V_O in low-density a-InGaZnO4 (5.24 g/cm³), mean of the values at the individual sites
functional: DD-PBE0 + transition-state theory with r2SCAN prefactors
remark: a learned potential made the glass; not checked against measurements
log10 of the lowest-barrier hop's rate per second (charge +2, the vacancy moves, at 100 °C): 3.1
log10 of the lowest-barrier hop's rate per second (charge +2, the vacancy moves, at 250 °C): 6.0
log10 of the lowest-barrier hop's rate per second (charge +2, the vacancy moves, at 400 °C): 7.6

interstitial H2 molecule in amorphous In-Ga-Zn oxide (In:Ga:Zn = 5:1:6), mean over sites beside voids
functional: HSE06 + transition-state theory with r2SCAN prefactors
remark: a learned potential made the glass; not checked against measurements
log10 of the lowest-barrier hop's rate per second (charge 0, H2 moves to another place, at 100 °C): -1.1
log10 of the lowest-barrier hop's rate per second (charge 0, H2 moves to another place, at 250 °C): 2.9
log10 of the lowest-barrier hop's rate per second (charge 0, H2 moves to another place, at 400 °C): 5.0

an interstitial H2 molecule in amorphous In-Ga-Zn oxide (In:Ga:Zn = 1:3:2), mean over sites beside voids
functional: DD-PBE0 + transition-state theory with r2SCAN prefactors
remark: a learned potential made the glass; not checked against measurements
log10 of the lowest-barrier hop's rate per second (charge 0, H2 moves to another place, at 100 °C): -0.8
log10 of the lowest-barrier hop's rate per second (charge 0, H2 moves to another place, at 250 °C): 3.0
log10 of the lowest-barrier hop's rate per second (charge 0, H2 moves to another place, at 400 °C): 5.0

interstitial H2 molecule in amorphous In-Ga-Zn oxide (In:Ga:Zn = 1:1:4), mean over sites beside voids
functional: DD-PBE0 + transition-state theory with r2SCAN prefactors
remark: a learned potential made the glass; not checked against measurements
log10 of the lowest-barrier hop's rate per second (charge 0, from H2 to one H on metal and a hydroxyl, at 100 °C): 7.3
log10 of the lowest-barrier hop's rate per second (charge 0, from H2 to one H on metal and a hydroxyl, at 250 °C): 8.7
log10 of the lowest-barrier hop's rate per second (charge 0, from H2 to one H on metal and a hydroxyl, at 400 °C): 9.4

H_i defect in amorphous In-Ga oxide, cation ratio In:Ga = 1:5, mean of the values at the individual sites
functional: DD-PBE0 + transition-state theory with r2SCAN prefactors
remark: a learned potential made the glass; not checked against measurements
log10 of the lowest-barrier hop's rate per second (charge +1, the proton moves to another O, at 100 °C): 2.6
log10 of the lowest-barrier hop's rate per second (charge +1, the proton moves to another O, at 250 °C): 5.6
log10 of the lowest-barrier hop's rate per second (charge +1, the proton moves to another O, at 400 °C): 7.3

H_O (one H on an O site) in amorphous In-Ga-Zn oxide with In:Ga:Zn = 1:2:1, mean of the values at the individual sites
functional: DD-PBE0 + transition-state theory with r2SCAN prefactors
remark: a learned potential made the glass; not checked against measurements; in r2SCAN it would probably ionise first at some sites
log10 of the lowest-barrier hop's rate per second (charge +1, H moves among the metals, at 100 °C): -8.5
log10 of the lowest-barrier hop's rate per second (charge +1, H moves among the metals, at 250 °C): -2.2
log10 of the lowest-barrier hop's rate per second (charge +1, H moves among the metals, at 400 °C): 1.3

an O vacancy holding two H in amorphous In-Ga-Zn oxide (In:Ga:Zn = 10:1:1), mean over sites
functional: HISS + transition-state theory with r2SCAN prefactors
remark: a learned potential made the glass; not checked against measurements; a larger cell would probably lower r2SCAN's barrier at most sites
log10 of the lowest-barrier hop's rate per second (charge 0, from two H on metals to H2, at 100 °C): -5.7
log10 of the lowest-barrier hop's rate per second (charge 0, from two H on metals to H2, at 250 °C): -0.2
log10 of the lowest-barrier hop's rate per second (charge 0, from two H on metals to H2, at 400 °C): 2.9

O vacancy binding two H atoms in amorphous In-Ga-O (In:Ga = 1:1), mean of the values at the individual sites
functional: HSE06 + transition-state theory with r2SCAN prefactors
remark: a learned potential made the glass; not checked against measurements
log10 of the lowest-barrier hop's rate per second (charge 0, from two H on metals to one H on metal and a hydroxyl, at 100 °C): -3.6
log10 of the lowest-barrier hop's rate per second (charge 0, from two H on metals to one H on metal and a hydroxyl, at 250 °C): 1.2
log10 of the lowest-barrier hop's rate per second (charge 0, from two H on metals to one H on metal and a hydroxyl, at 400 °C): 3.9